bare TiN(100), reaction TiBr4 → TiBr3* + Br*, 1.16 nm² cell / optB88-vdW//r²SCAN+rVV10 (remark: not checked against measurements) / reaction energy (from the separated reactants to the adsorbed products) -3.08 eV
bare Ru(0001), reaction HfCl4 → HfCl3* + Cl* at a full inhibitor layer of acetone (bound by acetone → C3H5O* + ½ H2; 4.4 per nm²), less one molecule per cell,, 1.57 nm² cell / r²SCAN+rVV10 (remark: not checked against measurements; the inhibitors move aside, over an unknown barrier) / reaction energy (from the separated reactants to the adsorbed products) -1.92 eV
OH-terminated amorphous HfO2 (6.7 OH nm⁻²), reaction O-[C3H9Si]* + ZrCp(NMe2)3 → O-Zr(C5H5)(NMe2)2* + [C3H9Si]NMe2 (ZrCp(NMe2)3 = (cyclopentadienyl)tris(dimethylamido)zirconium) at a full inhibitor layer of (dimethylamino)trimethylsilane (bound by SiMe3(NMe2) + H* → SiC3H9* + C2H7N; 2.5 per nm²), 1.19 nm² supercell / optB88-vdW//r²SCAN+rVV10 (remark: not checked against measurements; one patch of a glass that a learned potential made) / reaction energy (from the separated reactants to the separated products) -0.06 eV
OH-terminated amorphous SiO2 (4.1 OH nm⁻²), reaction O-H* + RuO4 → O-RuO3(OH)* at a full inhibitor layer of (dimethylamino)dimethyl(octyl)silane (bound by SiMe2(nOct)(NMe2) + H* → SiC10H23* + C2H7N; 2.8 per nm²), less one molecule per cell,, 1.45 nm² supercell / HSE06-D3(BJ)//r²SCAN+rVV10 (remark: not checked against measurements; its electronic state is in doubt; one patch of a glass that a learned potential made; the reference layer relaxed to a lower form; the slab has a lower form) / reaction energy (from the separated reactants to the adsorbed products) 0.89 eV
amorphous MoO3 with 4.1 × 10¹⁴ OH/cm² (model of Mo native oxide), reaction O-H* + MoO2Cl2 → O-MoO2Cl* + HCl at a full inhibitor layer of pyridine (bound by pyridine → C5H4N* + H*; 2.0 per nm²), 1.46 nm² supercell / optB88-vdW//r²SCAN+rVV10 (remark: not checked against measurements; one patch of a glass that a learned potential made) / reaction energy (from the separated reactants to the adsorbed products) -1.08 eV